First-principles data

We ran r2SCAN on BaMg2CrN4 [Pmn21] and found that its bulk/shear modulus ratio is 2.39, its speed of sound (longitudinal) is 6.16 km s⁻¹, its speed of sound (transverse waves) is 3.19 km s⁻¹, its Debye velocity is 3.57 km s⁻¹, its θ_Debye is 439 K and its minimal lattice thermal conductivity (k_min) is 1.2 W m-1 K-1. We ran r2SCAN on CaLa2Y [R-3m] and found that its nearest-neighbour La–Y distance is 3.68 angstrom and its shortest Ca–Ca bond length is 3.75 angstrom. When RbCoMnCl6 [P1] is calculated with r²SCAN+U+rVV10 shifted to the HSE06 gap, the refractive index n for 589 nm light polarised at 43° to the c axis is 1.73, the refractive index n for 589 nm light polarised at 47° to the c axis is 2.01 and the refractive index at 589 nm in a direction 28° from the b axis is 2.41. When K2PbNp3S8 [R3m] is calculated with r²SCAN+rVV10, the largest local spin moment inside an integration sphere is 2.91 Bohr magnetons. We ran r2SCAN on Zr3Ti [Imm2] and found that its computed electronic band gap is 0.00 eV. As measured, Ti0.25Zr0.75 (alloy, α (hcp), P63/mmc) has a band gap of 0 eV (a metal, no gap). When ordered SrAu2Ga0.5Al1.5 [P-4m2] is calculated with r2SCAN, the shear modulus of elasticity is 27.9 GPa, the modulus of elasticity is 75.0 GPa, the Poisson ratio is 0.35, the D_calc is 8.70 g/cm^3, the bulk modulus is 80.8 GPa and the elastic anisotropy index Aᵁ is 0.59. We ran r2SCAN on Ca6AgAl [I4/mmm] and found that its Ag 4d PDOS per atom integrated over occupied states is 9.9, its silver 4d band centre (filled states only, Fermi level at zero) is -4.75 eV, its Al 3p PDOS per atom integrated over occupied states is 3.5 and its aluminum 3p band centre (filled states only, Fermi level at zero) is -1.17 eV. We ran r2SCAN on Y6Ge2As3Se [C2/m] and found that its average interband contribution to Im(ε) in the 800–2500 nm range is 15.